{"compound": "WNb₂ReS₈ (tungsten niobium rhenium sulfide)", "space_group": "Pmm2, no. 25", "system": "-3% (001) biaxial strain", "method": "r2SCAN+D3(BJ)", "electronic density of states near the Fermi level (within about 0.4 eV) [states/eV per atom]": 0.251, "energy difference ΔE with respect to the unstrained lattice [meV per atom]": 17.24, "mean in-plane normal stress in the tension-positive convention [GPa]": -5.191}
{"compound": "Si₈GeCSn₆", "space_group": "Cm, no. 8", "system": "under uniaxial strain of +2.4% in the [001] direction, other dimensions fixed", "method": "DFT (PBE)", "electronic density of states near the Fermi level (within about 0.4 eV) [states/eV per atom]": 0.211, "energy difference ΔE with respect to the unstrained lattice [meV per atom]": 3.453, "applied uniaxial stress (σ > 0 for tension) [GPa]": 2.063}
{"compound": "MnSe₂ (manganese selenide)", "space_group": "Pa3̄, no. 205", "method": "RPBE", "electronic density of states near the Fermi level (within about 0.4 eV) [states/eV per atom]": 0.591, "spin polarization around the Fermi energy [%]": -84.19, "maximum atom-resolved spin moment [Bohr magnetons]": 1.161, "expt.": "MnSe2 (cubic, Pa-3): ordered moment 5 μB (for Mn, 4.2 K)"}
{"compound": "VCo₂NiSi₂ (vanadium cobalt nickel silicide)", "space_group": "Pmc2₁, no. 26", "system": "+1.6% (001) biaxial strain", "method": "DFT-LDA", "electronic density of states near the Fermi level (within about 0.4 eV) [states/eV per atom]": 0.982, "spin polarization around the Fermi energy [%]": 13.58, "maximum atom-resolved spin moment [Bohr magnetons]": 1.026}
{"compound": "bcc Sn", "space_group": "Im3̄m, no. 229", "method": "rev-vdW-DF2", "electronic density of states near the Fermi level (within about 0.4 eV) [states/eV per atom]": 0.597}
{"compound": "Ta6NbC7", "space_group": "R-3m", "method": "SCAN", "electronic density of states near the Fermi level (within about 0.4 eV) [states/eV per atom]": 0.301}
{"compound": "MoPt₂Si₃ (molybdenum platinum silicide)", "space_group": "Pmc2₁, no. 26", "system": "uniaxial strain ε = -0.5% along [001]", "method": "DFT (PBEsol)", "electronic density of states near the Fermi level (within about 0.4 eV) [states/eV per atom]": 0.207, "energy difference ΔE with respect to the unstrained lattice [meV per atom]": 0.399, "applied uniaxial stress (σ > 0 for tension) [GPa]": -1.627}
{"compound": "intermetallic Mn₂CoNi", "space_group": "Pmmm, no. 47", "method": "DFT (PBEsol)", "electronic density of states near the Fermi level (within about 0.4 eV) [states/eV per atom]": 1.265, "maximum atom-resolved spin moment [Bohr magnetons]": 2.053}
{"compound": "ordered NbW₀.₅Mo₀.₅O₄", "space_group": "C2/m, no. 12", "method": "DFT (PBEsol)", "electronic density of states near the Fermi level (within about 0.4 eV) [states/eV per atom]": 0.473, "spin polarization around the Fermi energy [%]": -1.82, "maximum atom-resolved spin moment [Bohr magnetons]": 0.412}
{"compound": "AlTaTe₄ (aluminum tantalum telluride)", "space_group": "P6̄m2, no. 187", "method": "DFT-LDA", "electronic density of states near the Fermi level (within about 0.4 eV) [states/eV per atom]": 0.674}
{"compound": "ordered MoSe₀.₂₅Te₁.₇₅", "space_group": "Pm, no. 6", "system": "uniaxial strain ε = +1% along [100]", "method": "optB88-vdW", "electronic density of states near the Fermi level (within about 0.4 eV) [states/eV per atom]": 0.381}
{"compound": "Mg₁₄AlSb (magnesium aluminum antimonide)", "space_group": "P6̄m2, no. 187", "system": "-2.4% (101̄0) biaxial strain", "method": "r2SCAN meta-GGA", "remark": "doubtful", "electronic density of states near the Fermi level (within about 0.4 eV) [states/eV per atom]": 0.350}
{"compound": "ordered In₀.₅Ga₀.₅Te₀.₅Se₀.₅", "space_group": "P2/m, no. 10", "system": "uniaxial strain ε = +0.8% along [001]", "method": "r2SCAN meta-GGA", "electronic density of states near the Fermi level (within about 0.4 eV) [states/eV per atom]": 0.343, "energy difference ΔE with respect to the unstrained lattice [meV per atom]": 0.196, "applied uniaxial stress (σ > 0 for tension) [GPa]": 0.371}
{"compound": "Fe3Co4PtPd4", "space_group": "Pmm2", "system": "-2.25% biaxial strain in the (010) plane", "method": "vdW-DF2", "electronic density of states near the Fermi level (within about 0.4 eV) [states/eV per atom]": 0.793, "spin polarization around the Fermi energy [%]": -59.88, "maximum atom-resolved spin moment [Bohr magnetons]": 2.921}
{"compound": "brownmillerite-type Sr₂Fe₂O₅", "space_group": "Ima2, no. 46", "system": "antiferromagnetic order between adjacent (100) planes", "method": "DFT (PBEsol)", "remark": "doubtful", "electronic density of states near the Fermi level (within about 0.4 eV) [states/eV per atom]": 0.375, "spin polarization around the Fermi energy [%]": 16.02}
{"compound": "Re₂WTaTe₈ (rhenium tungsten tantalum telluride)", "space_group": "Pm, no. 6", "method": "rev-vdW-DF2", "electronic density of states near the Fermi level (within about 0.4 eV) [states/eV per atom]": 0.440}